Calculated properties

At the LAK on r2SCAN geometries level, a Ga atom (bonded to 4 O at 1.81 to 1.85 Å) (the higher in coupling of 2 such) in reduced-density amorphous InGaZnO4 (ρ = 5.24 g cm⁻³) (melt-quench model no. 8, without defects) (remark: such values missed their lab check; a learned potential made the glass) shows a quadrupole coupling C_Q of ⁷¹Ga of 12.8 MHz.